First-principles data

formula; system; method; ¹³C isotropic hyperfine parameter a_iso [MHz]; axial component b of the carbon-13 hyperfine tensor (A∥ = a + 2b) [MHz]; atomic spin population (Voronoi partitioning) [electrons]
4H-silicon carbide; (B_C + Mg_Si) complex, 4H polytype, charge -2, spin 1/2, on the quasi-cubic site of C and the quasi-cubic site of Si, about C3v symmetry, nucleus: C with 4 Si at 1.89 to 1.91 Å, 5.23 Å from the atom with the most spin; DD-PBE0 on HSE06 geometries; 8.60; 0.16; 0.002